Computed values

## O7STe2 [Pmn2_1, no. 31]
r²SCAN results
high-frequency relative permittivity: 3.84

## RbCdCl3 [P4/mmm]
r²SCAN results
high-frequency relative permittivity: 3.11